Simulation summary

At the HSE06 without dispersion (on r²SCAN+rVV10's structures) level, SiTe4O4F20 (I-4) (scheme: MBD, parts: molecules) shows a dispersion-uncorrected HSE06 lattice energy of -38.2 kJ/mol.